{"compound": "Cs2Cm2O5", "space_group": "Pbam", "method": "r2SCAN", "formation energy per atom [eV atom⁻¹]": -2.41}